Relaxed structures from a DFT study of an adatom of K on free-standing monolayer GaSe

They can include metastable forms and reference structures, such as a clean host or a free molecule. Learned potentials proposed many of the starting structures, and made any amorphous part.

A slab (Ga72KSe72, charge -1), relaxed in r2SCAN+rVV10:
145
Lattice="22.5035 0 0 -11.2517 19.4886 0 0 0 21" pbc="T T F"
Se 9.5 18.337 6.892
Se -0.005 2.168 7.113
Se 3.757 2.174 7.103
Se 7.508 2.169 7.129
Se 18.753 2.174 7.069
Se -1.883 5.42 7.14
Se 1.871 5.415 7.12
Se 5.627 5.417 7.125
Se 9.381 5.412 7.135
Se 16.875 5.395 7.135
Se 15.006 8.646 7.136
Se -3.749 8.654 7.138
Se -0.001 8.664 7.121
Se 3.749 8.665 7.125
Se 7.499 8.661 7.125
Se 11.253 8.655 7.126
Se -5.616 11.9 7.121
Se -1.871 11.91 7.121
Se 1.874 11.913 7.123
Se 5.623 11.916 7.12
Se 9.373 11.902 7.102
Se 13.144 11.889 7.099
Se -7.469 15.141 7.083
Se 11.268 15.124 7.092
Se -3.735 15.157 7.122
Se 0.01 15.165 7.141
Se 3.742 15.164 7.145
Se 7.497 15.165 7.117
Se -9.338 18.412 7.094
Se -5.599 18.404 7.101
Se -1.858 18.413 7.14
Se 1.898 18.425 7.145
Se 5.617 18.403 7.068
Se 11.261 2.163 7.158
Se 15.01 2.161 7.202
Se 13.134 5.407 7.155
Ga 3.778 0.004 8.246
Ga 11.263 12.969 8.243
Ga -9.357 16.231 8.203
Ga 9.397 16.285 8.209
Ga 11.223 19.453 8.209
Ga 7.515 -0.002 8.279
Ga 1.864 3.239 8.266
Ga 5.625 3.247 8.275
Ga 9.387 3.244 8.296
Ga 13.14 3.242 8.329
Ga 20.582 3.224 8.27
Ga -0.013 6.495 8.283
Ga 3.742 6.496 8.278
Ga 7.504 6.496 8.284
Ga 11.262 6.491 8.294
Ga 15.036 6.47 8.303
Ga 18.721 6.473 8.297
Ga -1.877 9.743 8.283
Ga 1.868 9.75 8.28
Ga 9.378 9.747 8.274
Ga 13.136 9.734 8.276
Ga 16.88 9.732 8.285
Ga 5.623 9.755 8.278
Ga -7.494 12.985 8.259
Ga -3.743 12.99 8.277
Ga 0.002 12.998 8.284
Ga 3.746 13.007 8.285
Ga 7.504 13.009 8.265
Ga -5.614 16.241 8.26
Ga -1.862 16.247 8.288
Ga 1.882 16.287 8.301
Ga 5.624 16.297 8.275
Ga 7.653 19.398 8.256
Ga 0.044 19.474 8.307
Ga 15.126 0.017 8.392
Ga 16.926 3.153 8.374
Ga 17.695 0.609 10.231
Ga -9.35 16.225 10.625
Ga 9.34 16.371 10.649
Ga 11.119 19.457 10.648
Ga 3.803 0.029 10.672
Ga 7.501 0.002 10.709
Ga 1.852 3.238 10.694
Ga 9.375 3.248 10.726
Ga 20.552 3.223 10.709
Ga 5.621 3.253 10.707
Ga -0.02 6.498 10.71
Ga 3.737 6.496 10.709
Ga 7.498 6.499 10.714
Ga 11.253 6.498 10.724
Ga 15.015 6.502 10.738
Ga 18.724 6.489 10.735
Ga -1.877 9.748 10.713
Ga 9.371 9.746 10.706
Ga 13.127 9.743 10.706
Ga 16.877 9.74 10.717
Ga 1.865 9.751 10.711
Ga 5.62 9.758 10.709
Ga 11.254 12.934 10.669
Ga -3.748 12.991 10.708
Ga -0.004 12.993 10.714
Ga 3.741 13.01 10.712
Ga 7.5 13.018 10.693
Ga 15.004 12.983 10.693
Ga -5.617 16.244 10.694
Ga -1.872 16.243 10.72
Ga 1.865 16.268 10.739
Ga 5.61 16.321 10.714
Ga -0.002 19.477 10.742
Ga 13.117 3.254 10.757
Ga 16.874 3.278 10.793
Ga 3.713 19.47 10.809
Se 11.25 15.142 11.739
Se -9.365 18.416 11.737
Se -0.016 2.139 11.818
Se -7.505 15.16 11.843
Se 7.518 15.186 11.818
Se 3.742 2.167 11.862
Se 7.486 2.167 11.873
Se 11.225 2.165 11.899
Se 14.962 2.19 11.934
Se 18.752 2.201 11.944
Se -1.877 5.415 11.864
Se 1.865 5.405 11.861
Se 5.617 5.417 11.869
Se 9.367 5.421 11.881
Se 13.116 5.439 11.896
Se -3.747 8.677 11.876
Se -0.001 8.666 11.874
Se 3.746 8.665 11.865
Se 7.495 8.669 11.868
Se 11.244 8.675 11.872
Se 14.99 8.686 11.88
Se -5.63 11.917 11.865
Se -1.88 11.912 11.875
Se 1.872 11.909 11.875
Se 5.63 11.924 11.862
Se 9.373 11.917 11.86
Se 13.129 11.913 11.864
Se -0.013 15.146 11.88
Se -3.759 15.157 11.866
Se 3.749 15.159 11.867
Se -5.628 18.403 11.868
Se -1.905 18.405 11.883
Se 9.343 18.426 11.858
Se 16.857 5.501 11.967
Se 1.781 18.376 11.978
Se 5.594 18.391 11.95
K 11.252 17.326 14.108

A slab (Ga72KSe72, charge -1), relaxed in r2SCAN+rVV10:
145
Lattice="22.5035 0 0 -11.2517 19.4886 0 0 0 21" pbc="T T F"
Se 0.13 2.116 6.872
Se 18.738 2.169 7.045
Se 3.795 2.167 7.067
Se 7.526 2.164 7.1
Se 11.266 2.171 7.135
Se 15.012 2.179 7.131
Se -1.879 5.429 7.058
Se 1.869 5.413 7.108
Se 5.631 5.416 7.099
Se 9.383 5.415 7.121
Se -3.755 8.645 7.133
Se -0.011 8.67 7.135
Se 3.743 8.663 7.107
Se 7.5 8.662 7.114
Se 11.256 8.657 7.128
Se -5.62 11.892 7.132
Se -1.875 11.9 7.135
Se 1.871 11.911 7.113
Se 5.619 11.909 7.113
Se 9.373 11.905 7.111
Se 13.131 11.9 7.117
Se -7.479 15.133 7.083
Se -3.738 15.147 7.114
Se 11.252 15.144 7.071
Se 0.003 15.156 7.116
Se 3.744 15.159 7.11
Se 7.491 15.157 7.094
Se -9.336 18.369 7.055
Se -5.596 18.393 7.083
Se -1.86 18.404 7.115
Se 1.88 18.411 7.134
Se 5.607 18.411 7.123
Se 9.362 18.409 7.077
Se 13.134 5.411 7.153
Se 16.881 5.412 7.194
Se 15.01 8.656 7.152
Ga 0.031 0.039 8.13
Ga 3.772 0.002 8.209
Ga 18.745 0.058 8.235
Ga -1.723 3.163 8.238
Ga 1.868 3.208 8.21
Ga 5.645 3.246 8.25
Ga -9.362 16.217 8.214
Ga -5.617 16.233 8.249
Ga 9.379 16.25 8.221
Ga 7.515 0 8.258
Ga 11.261 0.005 8.284
Ga 15.002 0.041 8.291
Ga 9.388 3.247 8.277
Ga 13.161 3.235 8.303
Ga -0.044 6.471 8.262
Ga 3.739 6.488 8.257
Ga 7.498 6.491 8.268
Ga 11.258 6.489 8.291
Ga 15.01 6.491 8.325
Ga -5.593 9.719 8.303
Ga -1.908 9.72 8.296
Ga 1.863 9.742 8.275
Ga 5.614 9.739 8.267
Ga 9.376 9.739 8.273
Ga 13.135 9.737 8.289
Ga -7.491 12.982 8.268
Ga -3.747 12.982 8.282
Ga -0.003 12.989 8.279
Ga 3.74 12.996 8.27
Ga 7.496 12.998 8.26
Ga 11.253 12.994 8.255
Ga -1.868 16.238 8.273
Ga 1.875 16.244 8.277
Ga 5.619 16.252 8.264
Ga 16.976 3.256 8.358
Ga 18.797 6.407 8.363
Ga 19.581 3.855 10.225
Ga 3.786 0.027 10.64
Ga -0.007 0.147 10.553
Ga 9.378 16.227 10.648
Ga 13.132 16.201 10.64
Ga 7.508 0.004 10.691
Ga 11.252 0.004 10.716
Ga 14.989 0.032 10.729
Ga 18.71 0.097 10.672
Ga 1.806 3.203 10.655
Ga 5.634 3.249 10.679
Ga 9.37 3.246 10.706
Ga 13.125 3.233 10.738
Ga -0.066 6.463 10.699
Ga 3.729 6.483 10.685
Ga 7.49 6.491 10.699
Ga 11.245 6.491 10.721
Ga -1.902 9.735 10.734
Ga 1.858 9.742 10.704
Ga 5.611 9.738 10.698
Ga 9.371 9.739 10.704
Ga 13.127 9.744 10.719
Ga -5.612 9.752 10.738
Ga -7.501 12.996 10.698
Ga -3.751 12.991 10.714
Ga -0.002 12.995 10.708
Ga 3.739 12.996 10.701
Ga 7.494 12.997 10.691
Ga 11.249 12.986 10.688
Ga -5.624 16.24 10.682
Ga -1.874 16.241 10.704
Ga 1.871 16.242 10.707
Ga 5.614 16.253 10.692
Ga 16.863 3.244 10.777
Ga -3.746 6.523 10.783
Ga 14.989 6.503 10.753
Se -9.385 18.404 11.708
Se 9.398 18.43 11.724
Se -0.037 2.186 11.779
Se 3.753 2.168 11.807
Se 1.863 5.384 11.807
Se 5.614 5.409 11.849
Se -7.507 15.169 11.846
Se 7.509 15.17 11.84
Se 11.251 15.167 11.833
Se -5.63 18.408 11.835
Se 5.629 18.404 11.845
Se 18.723 2.136 11.944
Se 7.493 2.162 11.858
Se 11.223 2.164 11.88
Se -1.871 5.448 11.938
Se 9.358 5.413 11.869
Se 13.1 5.411 11.894
Se 16.841 5.437 11.919
Se 0.002 8.658 11.855
Se 3.742 8.652 11.855
Se 7.491 8.661 11.858
Se 11.24 8.667 11.874
Se 14.99 8.686 11.894
Se -5.641 11.939 11.876
Se -1.872 11.925 11.873
Se 1.876 11.912 11.867
Se 5.623 11.911 11.853
Se 9.37 11.915 11.852
Se 13.119 11.924 11.861
Se -3.757 15.168 11.858
Se -0.003 15.16 11.869
Se 3.751 15.157 11.863
Se -1.883 18.405 11.864
Se 1.866 18.395 11.873
Se 14.925 2.143 11.957
Se -3.77 8.747 11.964
K 0.064 0.116 14.128

A slab (Ga72KSe72, charge -1), relaxed in HSE06:
145
Lattice="22.6561 0 0 -11.328 19.6207 0 0 0 21" pbc="T T F"
Se 9.572 18.454 6.87
Se -0.01 2.183 7.108
Se 3.784 2.19 7.092
Se 7.561 2.183 7.124
Se 18.877 2.199 7.065
Se 9.446 5.447 7.132
Se 16.988 5.431 7.144
Se -1.898 5.462 7.138
Se 1.881 5.454 7.113
Se 5.665 5.454 7.118
Se -3.776 8.712 7.139
Se -0.002 8.724 7.12
Se 3.772 8.723 7.121
Se 7.549 8.718 7.118
Se 11.331 8.711 7.124
Se 15.109 8.704 7.135
Se -5.652 11.978 7.117
Se -1.883 11.989 7.122
Se 1.884 11.992 7.12
Se 5.658 11.995 7.113
Se 9.436 11.979 7.093
Se 13.235 11.966 7.091
Se -7.516 15.24 7.07
Se 11.346 15.221 7.075
Se -3.758 15.257 7.117
Se 0.009 15.266 7.14
Se 3.761 15.265 7.139
Se 7.544 15.268 7.109
Se -9.397 18.535 7.075
Se -5.633 18.527 7.091
Se -1.87 18.535 7.135
Se 1.907 18.546 7.146
Se 5.647 18.525 7.067
Se 11.339 2.176 7.157
Se 15.111 2.176 7.202
Se 13.225 5.443 7.157
Ga 3.805 0.002 8.223
Ga 1.876 3.261 8.248
Ga -7.544 13.071 8.243
Ga 7.554 13.096 8.249
Ga 11.34 13.055 8.223
Ga -9.418 16.338 8.177
Ga -5.651 16.349 8.243
Ga 9.462 16.394 8.188
Ga 7.715 19.528 8.232
Ga 11.302 19.58 8.187
Ga 5.665 3.269 8.261
Ga 9.452 3.264 8.287
Ga 13.228 3.263 8.325
Ga 20.718 3.252 8.261
Ga -0.014 6.54 8.273
Ga 3.766 6.538 8.265
Ga 7.555 6.539 8.272
Ga 11.339 6.533 8.287
Ga 15.138 6.515 8.299
Ga 18.847 6.517 8.294
Ga -1.891 9.807 8.277
Ga 1.88 9.816 8.271
Ga 5.661 9.82 8.266
Ga 9.441 9.811 8.261
Ga 13.227 9.798 8.267
Ga 16.995 9.797 8.279
Ga -3.768 13.076 8.268
Ga 0.002 13.086 8.277
Ga 3.769 13.094 8.274
Ga -1.875 16.356 8.279
Ga 1.893 16.394 8.295
Ga 5.656 16.404 8.263
Ga -3.759 19.618 8.267
Ga 0.041 19.604 8.299
Ga 15.224 0.015 8.38
Ga 17.039 3.167 8.374
Ga 17.816 0.612 10.234
Ga -9.412 16.335 10.623
Ga 3.83 0.028 10.674
Ga 7.554 0.001 10.722
Ga 20.688 3.25 10.724
Ga 1.864 3.259 10.7
Ga 5.66 3.275 10.718
Ga 9.44 3.269 10.742
Ga -0.018 6.543 10.726
Ga 3.762 6.538 10.721
Ga 7.55 6.542 10.727
Ga 11.329 6.542 10.742
Ga -5.665 9.808 10.735
Ga -1.89 9.814 10.732
Ga 1.878 9.816 10.727
Ga 5.659 9.824 10.722
Ga 9.434 9.812 10.718
Ga 13.217 9.809 10.722
Ga 11.331 13.02 10.675
Ga -3.774 13.079 10.724
Ga -0.004 13.081 10.732
Ga 3.765 13.096 10.727
Ga 7.55 13.107 10.701
Ga 15.106 13.072 10.702
Ga -5.655 16.353 10.702
Ga -1.886 16.353 10.736
Ga 5.642 16.43 10.725
Ga 9.407 16.484 10.653
Ga 11.197 19.584 10.652
Ga 13.208 3.275 10.778
Ga 16.993 3.315 10.817
Ga 18.854 6.538 10.757
Ga 15.116 6.551 10.759
Ga 1.877 16.374 10.757
Ga -0.004 19.606 10.759
Ga 3.736 19.597 10.821
Se 11.328 15.245 11.734
Se -9.426 18.539 11.733
Se -0.017 2.149 11.814
Se -7.557 15.264 11.841
Se 7.571 15.291 11.814
Se 3.768 2.18 11.861
Se 7.536 2.181 11.88
Se 11.301 2.178 11.91
Se 15.07 2.201 11.938
Se 1.88 5.439 11.867
Se -1.886 5.456 11.876
Se 5.656 5.453 11.874
Se 9.43 5.457 11.89
Se 13.205 5.475 11.91
Se -3.773 8.74 11.891
Se 0 8.725 11.885
Se 3.773 8.722 11.872
Se 7.546 8.726 11.874
Se 11.32 8.735 11.88
Se 15.091 8.749 11.894
Se -5.67 12.001 11.874
Se -1.893 11.994 11.886
Se 1.885 11.988 11.885
Se 5.67 12.004 11.868
Se 9.437 11.998 11.861
Se 13.218 11.995 11.868
Se -0.015 15.248 11.892
Se -3.788 15.261 11.874
Se 3.773 15.256 11.877
Se -5.667 18.527 11.868
Se -1.919 18.528 11.895
Se 9.433 18.536 11.881
Se 18.876 2.23 11.958
Se 16.971 5.545 11.983
Se 1.794 18.501 11.984
Se 5.619 18.509 11.96
K 11.339 17.436 14.13

A slab (Ga72KSe72, charge -2, net moment 1 μB), relaxed in r2SCAN+rVV10:
145
Lattice="22.5035 0 0 -11.2517 19.4886 0 0 0 21" pbc="T T F"
Se 9.244 18.33 6.968
Se -0.004 2.172 7.095
Se 14.996 2.165 7.138
Se 18.75 2.156 7.139
Se 16.88 5.414 7.148
Se -3.752 8.663 7.149
Se -5.626 11.909 7.149
Se 5.608 11.89 7.136
Se 9.373 11.905 7.139
Se 13.128 11.913 7.149
Se 3.729 15.146 7.14
Se 7.47 15.12 7.124
Se 11.242 15.161 7.14
Se -9.373 18.399 7.094
Se 1.849 18.401 7.136
Se 5.577 18.399 7.124
Se 3.757 2.169 7.211
Se 7.497 2.16 7.186
Se 11.245 2.166 7.157
Se -1.872 5.427 7.164
Se 1.879 5.402 7.16
Se 5.618 5.413 7.186
Se 9.372 5.412 7.166
Se 13.124 5.415 7.152
Se 3.747 8.646 7.168
Se -0.003 8.653 7.173
Se 7.498 8.656 7.157
Se 11.251 8.659 7.153
Se 15.003 8.663 7.154
Se -1.879 11.908 7.156
Se 1.863 11.901 7.155
Se -7.489 15.155 7.165
Se -3.76 15.16 7.173
Se -0.014 15.153 7.154
Se -5.635 18.416 7.159
Se -1.891 18.411 7.168
Ga -1.845 3.225 8.276
Ga 9.373 3.243 8.327
Ga 13.129 3.244 8.306
Ga 16.886 3.236 8.297
Ga -3.746 6.497 8.309
Ga 0.027 6.474 8.326
Ga 3.72 6.477 8.333
Ga 7.495 6.496 8.327
Ga 11.25 6.496 8.312
Ga 15.007 6.494 8.307
Ga -5.622 9.747 8.309
Ga -1.878 9.741 8.316
Ga 1.873 9.736 8.319
Ga 5.618 9.737 8.313
Ga 9.373 9.749 8.307
Ga 13.127 9.751 8.308
Ga -7.499 12.997 8.31
Ga -3.755 12.992 8.317
Ga -0.006 12.989 8.312
Ga 3.743 12.985 8.304
Ga 7.484 12.973 8.292
Ga 11.245 13.006 8.299
Ga -1.884 16.243 8.319
Ga 1.864 16.238 8.304
Ga 5.613 16.233 8.287
Ga -9.381 16.279 8.277
Ga -5.632 16.277 8.327
Ga 9.338 16.253 8.268
Ga 11.077 19.389 8.283
Ga -3.783 19.473 8.333
Ga -0.01 19.486 8.312
Ga 3.724 19.484 8.292
Ga 7.492 19.45 8.267
Ga 3.659 0.012 8.371
Ga 1.839 3.164 8.371
Ga 5.624 3.247 8.354
Ga 1.105 0.638 10.198
Ga 11.264 -0.001 10.744
Ga -1.863 3.24 10.714
Ga 13.136 3.245 10.74
Ga 16.889 3.235 10.732
Ga -3.747 6.504 10.739
Ga 11.256 6.499 10.746
Ga 15.01 6.495 10.742
Ga -5.624 9.746 10.744
Ga -1.876 9.748 10.749
Ga 5.631 9.755 10.744
Ga 9.377 9.755 10.741
Ga 13.13 9.752 10.742
Ga -7.493 12.992 10.74
Ga -3.749 12.991 10.75
Ga -0.002 12.992 10.745
Ga 3.751 12.994 10.739
Ga 7.488 12.987 10.721
Ga 11.246 13.009 10.733
Ga 1.876 16.241 10.739
Ga 5.626 16.241 10.722
Ga -9.378 16.257 10.715
Ga 9.36 16.303 10.71
Ga 7.546 19.444 10.709
Ga 3.739 19.481 10.721
Ga 3.839 0.013 10.789
Ga 9.392 3.247 10.76
Ga 1.931 3.319 10.789
Ga 5.655 3.266 10.787
Ga 0.023 6.496 10.767
Ga 3.745 6.518 10.77
Ga 7.508 6.511 10.76
Ga 1.874 9.746 10.754
Ga -1.875 16.239 10.754
Ga -5.615 16.262 10.768
Ga -3.735 19.473 10.77
Se 18.764 2.142 11.862
Se 7.533 2.163 11.928
Se 11.27 2.163 11.91
Se 15.008 2.158 11.89
Se 0.01 2.266 11.914
Se -1.885 5.417 11.887
Se 5.639 5.443 11.928
Se 9.388 5.42 11.913
Se 13.133 5.415 11.9
Se 16.883 5.407 11.895
Se -3.754 8.665 11.908
Se -0.007 8.674 11.913
Se 3.764 8.691 11.915
Se 7.508 8.679 11.911
Se 11.255 8.667 11.9
Se 15.002 8.662 11.901
Se -5.625 11.905 11.908
Se -1.874 11.911 11.91
Se 1.874 11.917 11.904
Se 5.625 11.913 11.902
Se 9.372 11.919 11.891
Se 13.123 11.918 11.896
Se -7.503 15.148 11.887
Se -3.744 15.146 11.913
Se 7.496 15.137 11.857
Se 0.006 15.154 11.904
Se 3.749 15.158 11.89
Se 11.236 15.18 11.863
Se -9.285 18.366 11.916
Se -1.844 18.404 11.915
Se 1.877 18.404 11.902
Se 5.605 18.413 11.856
Se 9.308 18.367 11.875
Se 3.797 2.192 11.956
Se 1.899 5.51 11.998
Se -5.531 18.379 11.999
K 11.178 19.447 14.032

A slab (Ga72KSe72, charge -2, net moment 1 μB), relaxed in r2SCAN+rVV10:
145
Lattice="22.5035 0 0 -11.2517 19.4886 0 0 0 21" pbc="T T F"
Se 9.5 18.336 6.871
Se 18.754 2.175 7.047
Se 5.618 18.4 7.047
Se -0.007 2.168 7.096
Se 3.758 2.175 7.084
Se 7.511 2.168 7.114
Se 11.264 2.16 7.147
Se -1.884 5.423 7.128
Se 1.869 5.418 7.102
Se 5.628 5.417 7.111
Se 9.383 5.411 7.123
Se 13.138 5.407 7.146
Se 16.876 5.391 7.129
Se 15.008 8.643 7.129
Se -3.748 8.651 7.131
Se -0.001 8.663 7.109
Se 3.747 8.665 7.112
Se 7.5 8.66 7.111
Se 11.256 8.653 7.113
Se -5.612 11.897 7.11
Se -1.869 11.908 7.112
Se 1.875 11.911 7.11
Se 5.62 11.915 7.102
Se 9.372 11.9 7.084
Se 13.146 11.886 7.083
Se -7.467 15.14 7.068
Se 11.268 15.122 7.075
Se -3.732 15.154 7.11
Se 0.012 15.163 7.132
Se 3.739 15.162 7.13
Se 7.497 15.165 7.097
Se -9.336 18.412 7.075
Se -5.595 18.403 7.083
Se -1.854 18.412 7.13
Se 1.898 18.422 7.132
Se 15.009 2.162 7.188
Ga 3.78 0.004 8.226
Ga 1.863 3.239 8.246
Ga -7.493 12.984 8.245
Ga 7.504 13.009 8.246
Ga 11.264 12.967 8.226
Ga -9.357 16.23 8.191
Ga -5.614 16.239 8.246
Ga 9.396 16.286 8.196
Ga 7.657 19.399 8.23
Ga 11.223 19.451 8.195
Ga 7.516 -0.002 8.266
Ga 5.626 3.245 8.262
Ga 9.388 3.242 8.283
Ga 13.14 3.241 8.32
Ga 20.583 3.223 8.254
Ga -0.012 6.494 8.269
Ga 3.741 6.495 8.264
Ga 7.505 6.495 8.27
Ga 11.264 6.491 8.283
Ga 15.039 6.468 8.296
Ga 18.721 6.469 8.291
Ga -1.875 9.741 8.274
Ga 1.868 9.75 8.27
Ga 9.38 9.747 8.262
Ga 13.136 9.734 8.266
Ga 16.882 9.732 8.279
Ga 5.623 9.755 8.264
Ga -3.741 12.988 8.266
Ga 0.004 12.996 8.275
Ga 3.747 13.005 8.27
Ga -1.861 16.245 8.279
Ga 1.883 16.285 8.292
Ga 5.625 16.294 8.255
Ga 0.045 19.472 8.297
Ga 15.125 0.014 8.37
Ga 16.927 3.143 8.365
Ga 17.701 0.607 10.209
Ga -9.355 16.229 10.618
Ga 9.343 16.374 10.637
Ga 11.12 19.453 10.637
Ga 3.798 0.028 10.654
Ga 7.502 0.001 10.699
Ga 1.852 3.234 10.677
Ga 9.376 3.245 10.716
Ga 20.556 3.217 10.694
Ga 5.621 3.252 10.696
Ga 13.121 3.253 10.75
Ga -0.017 6.495 10.699
Ga 3.739 6.496 10.697
Ga 7.498 6.499 10.703
Ga 11.255 6.5 10.715
Ga 15.017 6.503 10.733
Ga 18.727 6.49 10.731
Ga -5.624 9.74 10.712
Ga -1.876 9.746 10.706
Ga 1.868 9.749 10.703
Ga 9.371 9.748 10.696
Ga 13.128 9.744 10.698
Ga 5.621 9.757 10.697
Ga 11.252 12.94 10.654
Ga -7.499 12.989 10.682
Ga -3.748 12.992 10.699
Ga -0.001 12.993 10.707
Ga 3.744 13.009 10.7
Ga 7.502 13.022 10.677
Ga -5.621 16.242 10.682
Ga -1.87 16.242 10.713
Ga 1.868 16.267 10.732
Ga 5.617 16.321 10.695
Ga 0.002 19.474 10.734
Ga 16.881 3.281 10.785
Ga 3.72 19.468 10.789
Se 11.245 15.143 11.73
Se -9.366 18.421 11.729
Se -0.015 2.137 11.803
Se 3.742 2.166 11.845
Se 1.867 5.402 11.847
Se 5.633 11.924 11.848
Se 9.373 11.918 11.845
Se 13.127 11.915 11.85
Se -7.508 15.162 11.834
Se 7.519 15.187 11.803
Se 9.342 18.427 11.848
Se 7.486 2.166 11.861
Se 11.228 2.163 11.889
Se 14.969 2.186 11.916
Se 18.754 2.196 11.929
Se -1.873 5.41 11.85
Se 5.619 5.418 11.857
Se 9.368 5.42 11.867
Se 13.118 5.437 11.889
Se -3.744 8.676 11.872
Se 0.001 8.663 11.864
Se 3.749 8.664 11.855
Se 7.495 8.667 11.857
Se 11.245 8.675 11.861
Se 14.991 8.685 11.873
Se -5.629 11.918 11.856
Se -1.878 11.912 11.865
Se 1.875 11.909 11.864
Se -0.009 15.146 11.873
Se -3.759 15.158 11.856
Se 3.756 15.159 11.851
Se -5.63 18.405 11.85
Se -1.902 18.405 11.874
Se 5.599 18.391 11.931
Se 16.86 5.501 11.962
Se 1.788 18.377 11.966
K 11.242 17.33 14.129

A slab (Ga72KSe72, charge -2, net moment 1 μB), relaxed in r2SCAN+rVV10:
145
Lattice="22.5035 0 0 -11.2517 19.4886 0 0 0 21" pbc="T T F"
Se 0.135 2.111 6.838
Se 3.796 2.17 7.037
Se 18.743 2.169 7.009
Se -1.876 5.427 7.02
Se 11.254 15.145 7.042
Se -9.339 18.368 7.033
Se 7.528 2.164 7.068
Se 11.271 2.172 7.107
Se 15.024 2.184 7.11
Se 1.87 5.412 7.077
Se 5.632 5.415 7.066
Se 9.385 5.414 7.09
Se 13.137 5.409 7.124
Se -3.754 8.638 7.106
Se -0.01 8.67 7.103
Se 3.743 8.662 7.076
Se 7.502 8.662 7.084
Se 11.257 8.656 7.099
Se 15.012 8.655 7.124
Se -5.619 11.889 7.104
Se -1.873 11.897 7.105
Se 1.872 11.909 7.083
Se 5.62 11.909 7.083
Se 9.374 11.905 7.081
Se 13.132 11.899 7.087
Se -7.479 15.132 7.053
Se -3.735 15.145 7.082
Se 0.004 15.155 7.086
Se 3.747 15.159 7.08
Se 7.49 15.158 7.064
Se -5.594 18.391 7.052
Se -1.858 18.403 7.087
Se 1.885 18.412 7.107
Se 5.608 18.41 7.096
Se 9.365 18.41 7.056
Se 16.88 5.413 7.167
Ga 0.031 0.041 8.119
Ga 3.773 0.003 8.184
Ga 7.514 0 8.229
Ga 18.747 0.061 8.209
Ga -1.716 3.159 8.197
Ga 1.866 3.207 8.184
Ga 5.646 3.245 8.219
Ga 9.389 3.246 8.245
Ga -0.044 6.469 8.227
Ga 3.739 6.486 8.227
Ga 7.499 6.49 8.238
Ga 1.863 9.74 8.245
Ga 5.615 9.739 8.238
Ga 9.377 9.74 8.243
Ga -7.491 12.982 8.239
Ga -0.001 12.988 8.249
Ga 3.741 12.996 8.24
Ga 7.497 13 8.232
Ga 11.255 12.995 8.229
Ga -9.362 16.216 8.19
Ga -5.616 16.232 8.218
Ga -1.867 16.237 8.242
Ga 1.878 16.243 8.247
Ga 9.381 16.248 8.198
Ga 5.621 16.252 8.235
Ga 11.264 0.005 8.256
Ga 15.007 0.045 8.265
Ga 13.169 3.233 8.274
Ga 17.002 3.266 8.345
Ga 18.8 6.391 8.341
Ga 11.26 6.488 8.261
Ga 15.011 6.491 8.299
Ga -5.59 9.716 8.275
Ga -1.907 9.717 8.267
Ga 13.137 9.737 8.26
Ga -3.745 12.98 8.252
Ga 19.578 3.856 10.177
Ga -0.009 0.145 10.548
Ga 3.778 0.023 10.618
Ga 18.721 0.098 10.649
Ga 1.798 3.199 10.633
Ga 9.381 16.237 10.629
Ga 13.129 16.207 10.618
Ga 7.506 0.001 10.664
Ga 11.253 0.001 10.69
Ga 14.99 0.025 10.705
Ga 5.63 3.248 10.65
Ga 9.367 3.246 10.676
Ga 13.122 3.233 10.711
Ga -0.068 6.458 10.666
Ga 3.727 6.482 10.657
Ga 7.489 6.491 10.671
Ga 11.245 6.49 10.693
Ga 14.992 6.503 10.728
Ga -1.901 9.735 10.706
Ga 1.859 9.74 10.675
Ga 5.61 9.739 10.671
Ga 9.37 9.741 10.675
Ga 13.13 9.746 10.692
Ga -5.613 9.752 10.711
Ga -7.502 12.997 10.671
Ga -3.75 12.989 10.686
Ga -0.001 12.993 10.681
Ga 3.742 12.995 10.673
Ga 7.494 12.999 10.665
Ga 11.251 12.991 10.666
Ga -5.626 16.242 10.653
Ga -1.873 16.241 10.675
Ga 1.872 16.241 10.679
Ga 5.618 16.256 10.665
Ga 16.843 3.231 10.765
Ga -3.746 6.534 10.76
Se -9.387 18.402 11.694
Se 9.396 18.434 11.716
Se -0.029 2.182 11.776
Se 3.752 2.17 11.778
Se 7.492 2.162 11.826
Se 1.86 5.385 11.777
Se 5.613 5.408 11.819
Se 9.358 5.412 11.839
Se 0.002 8.653 11.823
Se 3.741 8.651 11.826
Se 7.491 8.661 11.829
Se 11.24 8.667 11.843
Se -5.64 11.937 11.847
Se -1.869 11.923 11.845
Se 1.876 11.91 11.837
Se 5.623 11.91 11.826
Se 9.37 11.914 11.823
Se 13.121 11.923 11.835
Se -7.507 15.169 11.817
Se -3.756 15.168 11.827
Se -0.003 15.159 11.839
Se 3.753 15.157 11.833
Se 7.509 15.17 11.813
Se 11.252 15.169 11.812
Se -5.63 18.408 11.808
Se -1.883 18.403 11.835
Se 1.866 18.392 11.848
Se 5.633 18.407 11.819
Se 14.914 2.135 11.939
Se 18.727 2.149 11.907
Se 11.221 2.164 11.85
Se -1.876 5.44 11.9
Se 13.1 5.411 11.866
Se 16.844 5.435 11.89
Se 14.993 8.686 11.869
Se -3.769 8.751 11.941
K 0.072 0.111 14.162
